Simulation summary

r2SCAN+D3(BJ) gives WMo3Se8 [P-6m2] a lowest optical phonon at the zone centre (negative if imaginary) of 16.77 cm⁻¹, a mean electronic relative permittivity of 12.71 and a long-wavelength refractive index (mean over directions) of 3.565.
PET-MAD-S 1.6 (machine-learned potential) gives KBaF3 [Pm-3m] a lowest optical phonon at the zone centre (negative if imaginary) of -158.0 cm⁻¹.
GGA-PBEsol predicts that cubic PbTiO3 [Pm-3m] (at 12 GPa) has a lowest optical phonon at the zone centre (negative if imaginary) of -103.4 cm⁻¹.
PET-OMAD-S (machine-learned potential) gives Al2PAs [R3m] a lowest optical phonon at the zone centre (negative if imaginary) of 80.83 cm⁻¹.
LDA predicts that CoNiSi4 [P4/mmm] (at 6 GPa) has a lowest optical phonon at the zone centre (negative if imaginary) of 195.4 cm⁻¹.
GGA-PBEsol gives hcp zinc (+2% uniaxial strain along [0001], other dimensions held) a lowest optical phonon at the zone centre (negative if imaginary) of 70.80 cm⁻¹.
PET-OMat-S (machine-learned potential) predicts that AuGaBi2 [P3m1] has a lowest optical phonon at the zone centre (negative if imaginary) of 13.37 cm⁻¹.
r2SCAN+rVV10 predicts that TiS2 [P-3m1] has a lowest optical phonon at the zone centre (negative if imaginary) of 136.6 cm⁻¹.
TPSS predicts that wurtzite aluminum antimonide has a lowest optical phonon at the zone centre (negative if imaginary) of 47.02 cm⁻¹.
GGA-PBEsol gives Cu2CN2 [I4/mmm] (-2.25% biaxial strain in the (100) plane, other dimensions held) (remark: doubtful) a lowest optical phonon at the zone centre (negative if imaginary) of 57.49 cm⁻¹.
r²SCAN predicts that ZrTi3O8 [P2/m] (-3% biaxial strain in the (010) plane) has a lowest optical phonon at the zone centre (negative if imaginary) of -110.7 cm⁻¹, a mean electronic relative permittivity of 6.444 and a long-wavelength refractive index (mean over directions) of 2.538.
PET-OMat-S (machine-learned potential) predicts that Hf2GeSn [P3m1] has a lowest optical phonon at the zone centre (negative if imaginary) of 46.74 cm⁻¹.
rigid-ion Morse (force field) predicts that ilmenite-type magnesium metastannate [R-3] has a lowest optical phonon at the zone centre (negative if imaginary) of 166.3 cm⁻¹.
GFN1-xTB (tight binding) gives GaB5N4P2 [Amm2] a lowest optical phonon at the zone centre (negative if imaginary) of -310.4 cm⁻¹.
GGA-PBEsol predicts that AgAl [P-6m2] (+2.4% biaxial strain in the (0001) plane, other dimensions held) has a lowest optical phonon at the zone centre (negative if imaginary) of 129.2 cm⁻¹.
PET-OMat-S (machine-learned potential) gives LuGaPAs [Pmm2] (-0.8% biaxial strain in the (010) plane) a lowest optical phonon at the zone centre (negative if imaginary) of 54.82 cm⁻¹.
SevenNet-0 (machine-learned potential) predicts that Ge2SnSiO8 [Pmmm] has a lowest optical phonon at the zone centre (negative if imaginary) of 105.3 cm⁻¹.
PET-OMat-S (machine-learned potential) gives Ca2ZrPtO6 [C2/m] a lowest optical phonon at the zone centre (negative if imaginary) of 79.12 cm⁻¹.
SevenNet-l3i5 (machine-learned potential) gives LaInScAlO6 [I-4] a lowest optical phonon at the zone centre (negative if imaginary) of -190.6 cm⁻¹.
MACE-MPA-0 (machine-learned potential) gives La2Ru3Fe3Si4 [P2/m] a lowest optical phonon at the zone centre (negative if imaginary) of -91.41 cm⁻¹.
PET-OMat-S (machine-learned potential) gives anatase (titania) (+3% shear strain between [100] and [001]) a lowest optical phonon at the zone centre (negative if imaginary) of 101.6 cm⁻¹.
PET-MAD-S 1.6+D3(BJ) (machine-learned potential) predicts that K2PbSnICl5 [Pmmm] has a lowest optical phonon at the zone centre (negative if imaginary) of -112.7 cm⁻¹.
SevenNet-0 (machine-learned potential) predicts that CaIn2AsP [P63mc] has a lowest optical phonon at the zone centre (negative if imaginary) of 29.66 cm⁻¹.
GGA-PBEsol gives gallium(III) phosphide [R-3m] (+3.6% biaxial strain in the (0001) plane) a lowest optical phonon at the zone centre (negative if imaginary) of 67.00 cm⁻¹.